Calculations on a nearest-neighbor Mg_Si–Ga_Si pair in 4H-SiC (4H polytype, charge 0, spin 3/2, on the hexagonal site of Si and the quasi-cubic site of Si, about Cs symmetry, nucleus: Si with 4 C at 1.85 to 1.88 Å, 5.02 Å from the atom with the most spin, mean of 2 alike) with PBEsol on HSE06 geometries (remark: the isotropic part lacks core polarization) yield a ²⁹Si Fermi contact term of 5.80 MHz and an axial spin-dipolar term b of the ²⁹Si A-tensor (A∥ = a_iso + 2b) of -0.30 MHz.

Calculations on Ga on Si's site next to interstitial Cr in diamond cubic Si [Fd-3m] (charge +1, spin 2, about Cs symmetry, nucleus: Si with 4 Si at 2.33 to 2.36 Å, 4.85 Å from the atom with the most spin, mean of 2 alike) with PBEsol on HSE06 geometries (remark: the isotropic part lacks core polarization) yield a ²⁹Si Fermi contact term of -6.22 MHz and an axial spin-dipolar term b of the ²⁹Si A-tensor (A∥ = a_iso + 2b) of -0.67 MHz.